First-principles data

Calculations on AsSSc$_{2}$ (R$\bar{3}$m) with DFT (PBEsol) yield a ΔE$_{f}$ of -1.73 eV per atom. Calculations on SrMg3Zn12Se16 (I-4m2) with r²SCANh yield an atomic volume of 24.3 Å³/atom.